First-principles data

- Cu3Au-type Pt3Cd, (211) facet: r2SCAN surface energy γ 1.59 J/m²
- monoclinic CuVO2(OH)2 [C2/c], (100) facet: r2SCAN+rVV10 surface energy γ 0.39 J/m²
- Ba2PbTiO6 [Fm-3m], (311) surface: r2SCAN+rVV10 surface energy γ 1.22 J/m²
- monoclinic SnGeP4N8 [Pc], (011) facet: r2SCAN+rVV10 (remark: may be polar) surface energy γ 1.40 J/m²
- hexagonal CsPt2Sn [P63/mmc], (0001) facet, another cut: r2SCAN surface energy γ 0.51 J/m²
- cubic Be6SiCl4F12 [I-43m], (411) facet: r2SCAN surface energy γ 0.63 J/m²
- monoclinic LiAc2AgO4 [P21], (20-1) facet: r2SCAN surface energy γ 0.76 J/m²
- orthorhombic HgSiI2 [Pmma], (001) facet: r2SCAN+rVV10 surface energy γ 0.11 J/m²
- tetragonal LiBaTeF [P4/nmm], (101) facet: r2SCAN surface energy γ 0.52 J/m²
- orthorhombic Cu2BeSiTe4 [Pmn21], (120) facet: r2SCAN+rVV10 surface energy γ 0.52 J/m²
- triclinic Cd14GeTe16 [P1], (01-1) facet: r2SCAN+rVV10 (remark: may be polar) surface energy γ 0.42 J/m²
- hexagonal Hf7B10N2 [P-6m2], (0001) facet: r2SCAN surface energy γ 2.93 J/m²
- orthorhombic Ir4SnSb3 [Pmm2], (100) facet: r2SCAN surface energy γ 1.33 J/m²
- monoclinic La3SmNi4 [Pm], (10-1) facet, no spin: r2SCAN surface energy γ 0.96 J/m²
- tetragonal Ba4As2Te [I-42d], (211) facet: r2SCAN+rVV10 (remark: perhaps lowered by a distortion) surface energy γ 0.65 J/m²
- rhombohedral Tl3AsSe3 [R3m], (01-12) facet: r2SCAN+rVV10 surface energy γ 0.30 J/m²
- Cu2Mg8S9 [P-31m], (2-1-12) surface: r2SCAN+rVV10 surface energy γ 0.61 J/m²
- orthorhombic Li3LaAs2 [Pmn21], (111) facet: r2SCAN surface energy γ 0.69 J/m²
- monoclinic Al4SiO8 [C2/m], (001) facet: r2SCAN surface energy γ 1.23 J/m²
- rhombohedral NbNi [R-3m], (10-11) facet: r2SCAN surface energy γ 2.61 J/m²
- orthorhombic BaCaSn [Pnma], (100) facet: r2SCAN surface energy γ 0.57 J/m²
- tetragonal Fe2Ga [P4/mmm], (201) facet: r2SCAN surface energy γ 1.98 J/m²
- rhombohedral Ta2B2C [R-3m], (01-15) facet: r2SCAN surface energy γ 1.76 J/m²
- Mg2PtIn [P63/mmc], (0001) surface: r2SCAN surface energy γ 0.88 J/m²
- orthorhombic KTiRu2O6 [Cmcm], (001) facet: r2SCAN surface energy γ 0.35 J/m²
- Ta7WSi16 [P222], (001) surface: r2SCAN surface energy γ 2.25 J/m²
- rhombohedral MoTe15O48 [R-3], (11-20) facet: r2SCAN surface energy γ 1.34 J/m²
- C49 TiSi2, (111) facet: r2SCAN surface energy γ 1.69 J/m²
- triclinic Sn7Nb12O44 [P-1], (010) facet: r2SCAN surface energy γ 1.04 J/m²
- orthorhombic ZnBeScAlO5 [Pbam], (101) facet: r2SCAN surface energy γ 1.28 J/m²
- monoclinic La11AgTa4O28 [P2/m], (011) facet: r2SCAN surface energy γ 0.85 J/m²
- Ba2Pd3PtTl2In2 [P-4m2], (101) surface: r2SCAN surface energy γ 0.75 J/m²